Compound	System	Method	Remark	Reaction energy E_rxn, non-interacting separate adsorbates [eV]
CCO* dissociation to C2* + O* on CHC/Rh(111) with 3.0 CHC species/nm²	1.01 nm² surface supercell	optB88-vdW//rev-vdW-DF2	not checked against measurements	1.27
dissociation of adsorbed Al(N(CH3)2)3I into adsorbed Al(N(CH3)2)3 and adsorbed I on Al/Cu-terminated η2-CuAl(001), indexed with b < c < a	-	optB88-vdW//rev-vdW-DF2	this method puts whole depositions too far uphill	-0.04
H2O(ads) → OH(ads) + H(ads) on acetylacetonate-covered Ir(211) (1.6 ligands/nm²)	1.82 nm² cell, acac: acetylacetonate	r²SCAN+rVV10//rev-vdW-DF2	not checked against measurements; the layer rearranges into a lower form than its reference; the layer has a lower arrangement that the search missed; the search may have missed a lower arrangement of the layer	-0.61